First-principles data

| Compound | Space group | System | Theory | Remark | Electron effective mass m* [m_e] |
|---|---|---|---|---|---|
| GeSe2 | Fdd2 | +5.4% shear strain between [100] and [010] | PBEsol | - | 1.05 |
| C9H7N3OTe | P-1 | - | LDA | doubtful | 4.33 |